Simulation summary

[hybrid DFT (HSE06)] O vacancy near the interface in HfO₂/SiO₂/Si(110), 1.0 Å into the amorphous SiO2 from interface 2, the first interface of SiO2 with HfO2, at a site bonded to 2 Hf + 1 Si, Fermi level at the VBM of Si, against O2 molecules (remark: one site in one model; includes a wider rearrangement of the stack; not checked against measurements): formation energy (charge +2) = 5.36 eV
[HSE06 ΔSCF on r2SCAN geometries] gallium arsenide GaAs, complex of a gallium monovacancy and an oxygen substitutional on arsenic, charge -2, atom: Ga with 1 O at 2.00 Å and 3 As at 2.47 to 2.51 Å, 2.0 Å from the defect (remark: such values missed their lab check, which had only other elements; one k-point can split like atoms by about 0.3 eV): core-level Ga 2p binding-energy shift (relative to the perfect crystal) = 0.07 eV
[DFT (r2SCAN)] barium fluoride BaF₂ in Fm-3m, cleavage along the (211) plane, CaF2-type, interlayer spacing of 1.26 Å at the cleavage plane, mixed Ba–F termination on both faces: traction (at a rigid opening of 1.05 Å) = 8.34 GPa, traction (at a rigid opening of 1.4 Å) = 6.82 GPa, traction (at a rigid opening of 1.9 Å) = 4.73 GPa, traction (at a rigid opening of 2.6 Å) = 2.65 GPa, traction (at a rigid opening of 3.6 Å) = 1.16 GPa
[PBEsol + Boltzmann transport with a constant relaxation time] CaZnSn intermetallic in P6₃mc, r2SCAN lattice parameters and atomic positions (remark: the same calculation in r2SCAN missed its lab check on Hall coefficients for a constant mean free path; the mean Hall coefficient's sign depends on the scattering that is assumed): ordinary weak-field Hall coefficient at 295 K (negative if electron-like) (field along a) = 37.4 ×10⁻¹⁰ m³/C, ordinary weak-field Hall coefficient at 295 K (negative if electron-like) (field along c) = 16.7 ×10⁻¹⁰ m³/C, ordinary weak-field Hall coefficient at 295 K (negative if electron-like) (averaged over directions) = 30.5 ×10⁻¹⁰ m³/C
[ωB97X-D3(BJ)] gaseous SiCl2I2, name: dichlorodiiodosilane: Hirshfeld charge on the Si atom = 0.24 e, Hirshfeld charge on each Cl atom = -0.09 e, Hirshfeld charge on each I atom = -0.03 e
[DFT (r2SCAN)] Si substituting for Al at the coincidence interface of RuAl(110) with Si-terminated 3C-SiC(111), 1.64 nm² of interface per solute atom, surface cell ratio 13:20, relative rotation 16.1°, residual SiC strain 0.8% / -1.3% (remark: not checked against measurements; an idealized interface, with no sites tried inside the SiC; the host has moments that may be an artifact): free-surface segregation energy from a substitutional site in bulk RuAl (negative if bound) (solute on the RuAl fracture surface) = -0.11 eV
[transition-state theory on r2SCAN+rVV10] OH-terminated monoclinic HfO₂(-111) (2.3 terminal and 2.3 bridging OH nm⁻²), reaction O-H* + Hf(NMe2)4 → O-Hf(NMe2)3* + HNMe2 (Hf(NMe2)4 = tetrakis(dimethylamido)hafnium), at a gas pressure of 10 Pa, in a 1.31 nm² simulation cell (remark: this method missed its lab check on sticking probabilities): log10 of the net rate per site in s⁻¹, ignoring competing reactions (150 °C) = 4.1, log10 of the net rate per site in s⁻¹, ignoring competing reactions (250 °C) = 4.1, log10 of the net rate per site in s⁻¹, ignoring competing reactions (350 °C) = 4.0, log10 of the net rate per site in s⁻¹, ignoring competing reactions (450 °C) = 4.0
[r2SCAN+rVV10] methylated amorphous SiO2 (a model of SiOCH), with 2.8 Si-CH3 and 1.4 OH per nm², bis(diethylamino)silane adsorbed on a full inhibitor layer of (dimethylamino)trimethylsilane (bound by SiMe3(NMe2) + H* → SiC3H9* + C2H7N; 0.7 per nm²), 1.45 nm² cell (remark: not checked against measurements; one patch of a glass that a learned potential made; the slab may have a lower form): molecular adsorption energy (negative if bound) = -0.76 eV